{"compound": "(0 1 0) Al3 Cu1 surface", "space_group": "#12", "system": "6.9 Å thick film", "method": "GGA-PBEsol", "nearest-neighbor distance averaged over all atoms [Å]": 2.616, "extent of the slab's atomic coordinates along the surface normal [Å]": 5.650, "min. internuclear distance [Å]": 2.497}